First-principles data

charge-neutral OV centre in cubic (3C) SiC subjected to (+0.8, −1.2, 0)% strain by VASP (PBE, k-mesh) → ZPL energy 1.030 eV, S (Huang-Rhys factor) 1.30, radiative lifetime 75.5 ns, Stark difference dipole along z -1.16 D